Simulation summary

DFT-HSE06 gives thortveitite-type In2Si2O7 a theoretical smallest direct gap of 4.810 eV. AM05 gives Ga2S3 [R-3c] a theoretical smallest direct gap of 0.699 eV. Measurements on Ga2S3 (Cc) find a band gap of 3.2 eV.